formula; space group; functional; energy of formation [eV per atom]
silver scandium telluride (AgSc5Te8); F-43m, no. 216; r2SCAN+rVV10; -1.23